According to r²SCAN+rVV10 + harmonic transition-state theory, an O vacancy near the a-Al2O3/monolayer-MoS2 interface (2.1 Å into the amorphous Al2O3 from interface 1, total charge +1, reaction: H in the O vacancy → the vacancy + H on a nearby anion) (remark: one path at one site in one model; an end point may not be fully relaxed; may include a change elsewhere in the stack; the path dips below its start; only H's modes are counted; no tunnelling; not checked against measurements) has a kinetic isotope effect on the forward rate, hydrogen over deuterium (at 125 °C) of 1.5 and a kinetic isotope effect on the forward rate, hydrogen over deuterium (at 400 °C) of 1.5.